Calculated properties

According to DFT-r2SCAN, the (110) surface plane of Nb11W5 (Pm-3m) has a surface formation energy of 2.6 J m-2. According to r²SCAN+rVV10, the (110) surface of ZnBe3Te4 (I-42m) has a surface formation energy of 0.5 J m-2.